Calculated properties

Formula  Space group  System  Functional  Remark  Result  experiment
RhHfO2(BO3)  Cc, #9  -  r2SCAN  -  crystallographic density D$_x$ 7.83 g/cm^3; energy relative to competing phases 84 meV per atom; E$_{coh}$ per atom 6.46 eV atom⁻¹  -
VAl  Cmmm  -  r2SCAN  -  net magnetic moment μ 0.00 μB per atom  -
monoclinic ZrScF$_7$  P2$_1$  -  r2SCAN+rVV10  -  crystallographic density D$_x$ 3.78 g/cm^3; E$_{coh}$ per atom 5.99 eV atom⁻¹  -
monoclinic Bi$_2$Ba$_6$O$_{11}$  Cm  no spin  r2SCAN  -  crystallographic density D$_x$ 6.32 g/cm^3; E$_{coh}$ per atom 4.78 eV atom⁻¹  -
orthorhombic Ba$_3$P$_2$F$_4$  C222$_1$  -  r2SCAN  -  shear modulus 20 GPa; Young's modulus E 52 GPa  -
SiP2O7  C2  -  r2SCAN  -  shear modulus 109 GPa; Young's modulus E 270 GPa  -
ScCuGe  F-43m  -  r2SCAN  -  net magnetic moment μ 0.00 μB per atom  -
cubic antiperovskite Sr$_3$SbN  -  -  r2SCAN  -  atomic volume 27.9 Å³/atom  -
orthorhombic InCr$_2$As$_3$  P2$_1$2$_1$2  -  r2SCAN+rVV10  the magnetic order is undecided  net magnetic moment μ 0.51 μB per atom  -
orthorhombic NiFeSi  Pnma  -  r2SCAN  -  shear modulus 68 GPa; Young's modulus E 181 GPa  -
rhombohedral Bi$_2$Sn$_3$  R$\bar{3}$m  -  r2SCAN+rVV10  -  crystallographic density D$_x$ 8.28 g/cm^3; energy relative to competing phases 69 meV per atom; E$_{coh}$ per atom 3.03 eV atom⁻¹; density of states at the Fermi energy 0.42 per eV per atom  -
LiTlBr4  I-4  (112) surface  r2SCAN+rVV10  -  surface energy γ 0.21 J/m²  -
MoNi2Cu  Pmma  -  r2SCAN  -  E$_{form}$ 0.01 eV atom⁻¹  -
rhombohedral W$_2$Cr$_2$ScO$_3$F$_9$(0001)  R32  -  r2SCAN+U  -  surface energy γ 0.91 J/m²  -
Cr3Ir4MoO20  P1  -  r2SCAN  -  largest atomic magnetic moment 1.44 μB; magnetization 0.00 T; modulus of the electron spin polarization P(E$_F$) 0.00 %; ferromagnetic stabilization energy relative to the lowest competing magnetic order -10.4 meV per magnetic atom  -
tetragonal Ru$_2$SrSi  I4/mmm  -  r2SCAN  -  crystallographic density D$_x$ 6.70 g/cm^3; energy relative to competing phases 392 meV per atom; E$_{coh}$ per atom 4.86 eV atom⁻¹; density of states at the Fermi energy 0.67 per eV per atom  -
monoclinic TeSe$_2$  C2  -  diffusion Monte Carlo on cohesion (with LDA's fixed nodes, against r2SCAN+rVV10)  -  DMC correction to the cohesive energy -0.21 eV atom⁻¹  -
monoclinic Sn$_3$InSb  C2/m  -  r2SCAN  -  shear modulus 23 GPa; Young's modulus E 59 GPa  -
tetragonal Ba$_2$O$_3$  I4$_1$/amd  -  r2SCAN  -  crystallographic density D$_x$ 5.77 g/cm^3; energy relative to competing phases 11 meV per atom; E$_{coh}$ per atom 4.86 eV atom⁻¹  -
monoclinic Hf$_2$ZnO$_5$  Cc  -  r2SCAN  -  shear modulus 67 GPa; Young's modulus E 175 GPa  -
FeVO2(OH)2  P21/m  -  r2SCAN+U  -  computed energy band gap 0.96 eV  -
trigonal magnesium metaniobate (MgNb$_2$O$_6$)  P3  (10$\bar{1}$0) surface  r2SCAN  -  surface energy γ 1.07 J/m²  -
cubic MoZnBa$_2$O$_6$  Fm$\bar{3}$m  -  DD-r2SCANH with spin-orbit coupling  -  bandgap difference (lowest direct − fundamental, DD-r2SCANH) 0.08 eV  -
cubic Co$_2$FeMn  Fm$\bar{3}$m  -  r2SCAN  -  E$_{form}$ -0.20 eV atom⁻¹  -
rhombohedral CuIr$_2$Fe  R$\bar{3}$m  -  r2SCAN  -  largest atomic magnetic moment 3.08 μB; magnetization 0.00 T; modulus of the electron spin polarization P(E$_F$) 0.00 %; ferromagnetic stabilization energy relative to the lowest competing magnetic order -24 meV per magnetic atom  -
trigonal MnMgCaN$_2$  P3m1  -  HSE06  -  computed energy band gap 2.36 eV  -
monoclinic Co$_4$MnW$_3$B$_4$  Pm  -  r2SCAN  -  shear modulus 190 GPa; Young's modulus E 471 GPa  -
hexagonal BeMn$_3$Nb$_2$(11$\bar{2}$1)  P6$_3$/mmc  -  r2SCAN  -  surface energy γ 2.45 J/m²  -
monoclinic Pt$_3$Y$_2$Si  P2$_1$  -  r2SCAN  -  E$_{form}$ -1.26 eV atom⁻¹  -
orthorhombic AgY  Cmcm  -  r2SCAN  -  crystallographic density D$_x$ 6.63 g/cm^3; E$_{coh}$ per atom 3.79 eV atom⁻¹; density of states at the Fermi energy 0.883 per eV per atom  -
cubic Tc$_3$Re  Pm$\bar{3}$n  -  PBEsol  -  shear modulus 67 GPa; Young's modulus E 189 GPa  -
orthorhombic W$_3$N$_5$  Pbca  -  r2SCAN  -  crystallographic density D$_x$ 11.50 g/cm^3; energy relative to competing phases 52 meV per atom; E$_{coh}$ per atom 6.46 eV atom⁻¹; density of states at the Fermi energy 0.07 per eV per atom  W0.6N (alloy, δ_H^IV, P63): density = 10.63 g/cm³ (film, X-ray density from approximate composition)